Compound	Space group	Case	Theory	Remark	Result
ordered Hf0.5Zr0.5O2	Pc	rhodium-on-hafnium substitution (Rh_Hf), total magnetization (μB): 2 for q = +1, 1 for q = 0	r²SCAN	the host also self-traps holes; such energies were too low in their lab check	vertical absorption energy for exciting a valence band electron to the defect at charge +1 1.48 eV
anatase TiO2	-	nitrogen-on-oxygen substitution (N_O), N↑ − N↓ equivalent to 1 μB at q = +2 and 0 μB at q = +1, higher-lying local minimum at q = +2	HISS	one charge is never the lowest (negative U); such values missed their lab check	vertical photoionization energy for electron emission from charge state +1 2.89 eV